Calculated properties

Crystal & Space group & measured & Method & Result \\
\hline
CdAsP & P43212 & - & r2SCAN meta-GGA & formation energy from the elements -0.15 eV atom⁻¹ \\
Cu2HgSnSe2S2 & C2, #5 & - & the study of doping limits (r2SCAN+rVV10, against HSE06's band edges) & n-type dopability limit below the conduction-band minimum (CBM) 0.06 eV; p-type doping limit above the VBM -0.02 eV \\
Hf3Ni2Si3 & Cmcm & - & DFT-LDA & mean energy for a set of vacant lattice sites 2.40 eV \\
L10 PtZn(102) surface & - & - & r2SCAN meta-GGA & specific surface energy 1.67 J m⁻² \\
zircon-type gadolinium vanadate & - & density = 5.48 g/cm³ (zircon, single crystal) & r2SCAN+U & density 5.48 g/cc; formation energy with respect to competing phases -204 meV/atom \\
Ag8HgCd3Zn12Ga8S32 & P1, #1 & - & r2SCANh & calculated VBM–CBM gap 2.57 eV \\
Dy2SbSe & Pmmn & - & r2SCAN meta-GGA & mean atomic volume 26.6 Å³ per atom \\
Ba(N3)Cl & P21/m, #11 & - & HSE06 hybrid DFT & calculated lowest direct bandgap 5.59 eV; bandgap calculated with spin–orbit coupling (SOC) 5.40 eV; density 3.62 g/cc; formation energy with respect to competing phases 59 meV/atom \\